Calculated properties

We ran r2SCAN+rVV10 on hexagonal Y4TeSe3 (P63/mmc, No. 194) and found that its shear modulus is 37 GPa and its Young's modulus is 97 GPa.

We ran the study of adsorption in BEEF-vdW (on RPBE's structures) on the monoclinic Nb2Se (001) surface (C2/m, No. 12) and found that its spread of the adsorption energy of H over BEEF-vdW's ensemble is 0.11 eV.